hexagonal LaCo6Sn4 (No. 187) / r²SCAN / shortest Co–Co bond length 2.41 angstrom / distance between the nearest cobalt and tin atoms 2.55 angstrom / distance between the nearest lanthanum and tin atoms 3.19 angstrom
orthorhombic ZrCu (No. 62) / r²SCAN / shortest Cu–Cu bond length 2.58 angstrom / distance between the nearest zirconium and copper atoms 2.71 angstrom
HfPd14Al (P4/mmm) / r²SCAN / distance between the nearest palladium and aluminum atoms 2.73 angstrom / shortest Pd–Pd bond length 2.74 angstrom / distance between the nearest hafnium and palladium atoms 2.75 angstrom
rhombohedral La3Rh7Pd2 (No. 166) / r²SCAN / shortest Rh–Rh bond length 2.66 angstrom / distance between the nearest rhodium and palladium atoms 2.69 angstrom / distance between the nearest lanthanum and rhodium atoms 3.05 angstrom / distance between the nearest lanthanum and palladium atoms 3.08 angstrom
monoclinic PtRh5Te12 (No. 12) / r2SCAN+rVV10 / distance between the nearest rhodium and tellurium atoms 2.64 angstrom / distance between the nearest platinum and tellurium atoms 2.68 angstrom
tetragonal Pa2RhC2 (No. 139) / r²SCAN / distance between the nearest rhodium and carbon atoms 2.15 angstrom / distance between the nearest protactinium and carbon atoms 2.32 angstrom
trigonal Cs2Al(NO3)5 (No. 152) / r²SCAN / distance between the nearest nitrogen and oxygen atoms 1.20 angstrom / distance between the nearest aluminum and oxygen atoms 1.85 angstrom / distance between the nearest cesium and oxygen atoms 3.13 angstrom
rhombohedral SrTcCl6 (No. 148) / r2SCAN+rVV10 / distance between the nearest technetium and chlorine atoms 2.36 angstrom / distance between the nearest strontium and chlorine atoms 2.92 angstrom
orthorhombic HfTi2Sn (No. 63) / r²SCAN / distance between the nearest hafnium and titanium atoms 2.81 angstrom / distance between the nearest titanium and tin atoms 2.91 angstrom
KLiBaZnF6 (F-43m) / r²SCAN / distance between the nearest lithium and fluorine atoms 2.01 angstrom / distance between the nearest zinc and fluorine atoms 2.01 angstrom / distance between the nearest barium and fluorine atoms 2.84 angstrom / distance between the nearest potassium and fluorine atoms 2.84 angstrom
orthorhombic BaNiCrS3 (No. 63) / r²SCAN / distance between the nearest nickel and sulfur atoms 2.23 angstrom / distance between the nearest chromium and sulfur atoms 2.51 angstrom / distance between the nearest barium and sulfur atoms 3.11 angstrom
orthorhombic NiIrO4 (No. 65) / r2SCAN+U / distance between the nearest iridium and oxygen atoms 1.84 angstrom / distance between the nearest nickel and oxygen atoms 2.00 angstrom
hexagonal CeMgAg (No. 189) / r²SCAN / distance between the nearest magnesium and silver atoms 2.84 angstrom / distance between the nearest cerium and silver atoms 3.19 angstrom
hexagonal Sc3Zr3MnSb2 (No. 189) / r²SCAN / distance between the nearest zirconium and manganese atoms 2.68 angstrom / distance between the nearest zirconium and antimony atoms 3.01 angstrom / distance between the nearest scandium and manganese atoms 3.06 angstrom
orthorhombic Ba3WN4 (No. 31) / r²SCAN / distance between the nearest tungsten and nitrogen atoms 1.87 angstrom / distance between the nearest barium and nitrogen atoms 2.53 angstrom
CaBe2Ge2-type HoIr2Si2 / r²SCAN / distance between the nearest iridium and silicon atoms 2.35 angstrom / distance between the nearest holmium and iridium atoms 3.11 angstrom
Zr5Zn3 (I4/mcm) / r²SCAN / shortest Zn–Zn bond length 2.62 angstrom / shortest Zr–Zr bond length 2.62 angstrom / distance between the nearest zirconium and zinc atoms 2.86 angstrom
tetragonal ZrAgZn2 (No. 123) / r²SCAN / distance between the nearest silver and zinc atoms 2.72 angstrom / distance between the nearest zirconium and zinc atoms 2.90 angstrom
orthorhombic NiPd4Au2 (No. 65) / r²SCAN / distance between the nearest nickel and palladium atoms 2.57 angstrom / shortest Au–Au bond length 2.77 angstrom / shortest Pd–Pd bond length 2.77 angstrom
LiPaI4 (C2/m) / r2SCAN+rVV10 / distance between the nearest lithium and iodine atoms 2.96 angstrom / distance between the nearest protactinium and iodine atoms 3.08 angstrom
tetragonal RhAu8 (No. 139) / r²SCAN / shortest Au–Au bond length 2.84 angstrom / distance between the nearest rhodium and gold atoms 2.86 angstrom
6H-lead diiodide (No. 156) / r2SCAN+rVV10 / distance between the nearest lead and iodine atoms 3.24 angstrom
monoclinic TlPuVO6 (No. 5) / r²SCAN / distance between the nearest vanadium and oxygen atoms 1.70 angstrom / distance between the nearest plutonium and oxygen atoms 1.76 angstrom / distance between the nearest thallium and oxygen atoms 2.79 angstrom
Tl3Mg2US6 (C2/m) / r²SCAN / distance between the nearest uranium and sulfur atoms 2.63 angstrom / distance between the nearest magnesium and sulfur atoms 2.65 angstrom / distance between the nearest thallium and sulfur atoms 3.20 angstrom